compound	space group	case	theory	nearest-neighbor Mn-Ga distance (charge state +2) [Å]	nearest-neighbor Mn-Ga distance (charge state +1) [Å]
GaAlSb2	P-4m2	interstitial Mn, an ordered alloy	DD-RSH-CAM	2.80	2.80